DFT results

At the WC level, FeCo2Pt (space group P4/mmm) shows a net magnetic moment of 1.57 μB/atom. At the HSE06 hybrid DFT level, NiTiSb2O8 (space group Cmmm) shows a net magnetic moment of 0.17 μB/atom. According to HSE12, Fe2ZnAl (space group I4/mmm) (spins ferromagnetic) has a net magnetic moment of 1.35 μB/atom. At the DFT (PBEsol) level, SmSc2O4Cl (space group P4/mmm) shows a net magnetic moment of 0.62 μB/atom. According to HSE06 hybrid DFT, CrGaB2O6 (space group R-3) (uniaxial [0001] strain of +0.75%) has a net magnetic moment of 0.30 μB/atom. According to DFT (PBEsol), Co2AuCu2In (space group P3m1) has a net magnetic moment of 0.36 μB/atom. Experimentally, LaFeO3 (orthorhombic perovskite, Pnma) has a saturation moment per atom of 0.0088 μB (single crystal, in a saturating field, weak ferromagnetic moment of canted antiferromagnet). According to r2SCAN meta-GGA, LaFeO3 (space group P4/mbm) has a net magnetic moment of 0.94 μB/atom. At the AM05 level, Ni7Sn (space group P-6m2) shows a net magnetic moment of 0.29 μB/atom. At the OFR2 level, CrZr2NbN4 (space group I-4m2) (spins alternating (101) planes) shows a net magnetic moment of 0.00 μB/atom. According to r2SCAN meta-GGA, CsCrSO6 (space group P312) (parallel (FM) spin order) has a net magnetic moment of 0.11 μB/atom. At the r2SCAN meta-GGA level, Fe3Pt2 (space group P-3m1) (in the Fe3Ni2 lattice) shows a net magnetic moment of 1.96 μB/atom. According to SOGGA, C10H22MnN4O16P4 (space group P-1) has a net magnetic moment of 0.09 μB/atom. At the HSE06 hybrid DFT level, CuCo5 (space group Cmmm) (+0.75% equibiaxial strain in (100)) shows a net magnetic moment of 1.60 μB/atom. At the HSE06 hybrid DFT level, CuFeBr2I2 (space group P1) (+1% equibiaxial strain in (001)) shows a net magnetic moment of 0.00 μB/atom. According to rev-vdW-DF2, ordered MnClBr0.5I0.5 (space group Cm) (parallel (FM) spin order) has a net magnetic moment of 1.67 μB/atom. At the HSE06 hybrid DFT level, MnNi2Al3 (space group P4/mmm) (remark: doubtful: the cell isn't fully relaxed) shows a net magnetic moment of 0.01 μB/atom. According to DFT-LDA, CrSCl (space group Pmmn) has a net magnetic moment of 1.00 μB/atom. At the HLE17 level, V2PSe2 (space group R-3m) (in the Ti2PSe2 lattice) shows a net magnetic moment of 0.64 μB/atom. According to HSE06 hybrid DFT, LiMgFeO3 (space group Imm2) (+1.5% uniaxial deformation along [001], cell otherwise fixed) has a net magnetic moment of 0.00 μB/atom. According to EV93, Co2AgPd (space group P21/m) (in the Co2NiPd lattice) has a net magnetic moment of 0.91 μB/atom. According to DFT (PBEsol), Gd3AsO7 (space group C2221) has a net magnetic moment of 1.91 μB/atom. At the PBEsol+SOC level, KGdTe2 (space group R-3m) shows a net magnetic moment of 1.74 μB/atom. At the LAK level, CrAl (space group Pm-3m) (remark: not the ground state) shows a net magnetic moment of 1.46 μB/atom. At the r2SCAN meta-GGA level, CsTiSe2 (space group C2/c) (-1% biaxial strain in the (100) plane) shows a net magnetic moment of 0.25 μB/atom.